DFT results

* Cs3Ge5H (space group P63/mmc): r2SCAN+rVV10 average volume per atom 37 Å³ per atom
* NiTh2C3 (space group Immm): r2SCAN meta-GGA average volume per atom 15 Å³ per atom